DFT results

| Crystal | Space group | System | Functional | Result |
|---|---|---|---|---|
| Ni2TiSc | P4/mmm, #123 | - | DFT-r2SCAN | DOS within ~0.2 eV of E_F 0.884 states/eV per atom; mean carrier speed at the Fermi energy 3.542 10⁵ m/s |
| W4TaS8Se2 | Cm, #8 | free-standing 2D crystal, 2 layers | r²SCAN+D3(BJ)-ATM | DOS within ~0.2 eV of E_F 0.231 states/eV per atom |
| MoTi2(001) | I4/mmm, #139 | 4.7 Å film | DFT (LDA) | DOS within ~0.2 eV of E_F 1.395 states/eV per atom |
| Al3ZnMg3(10-11) | P63/m, #176 | 7.7 Å film | DFT-HSE06 | DOS within ~0.2 eV of E_F 0.341 states/eV per atom |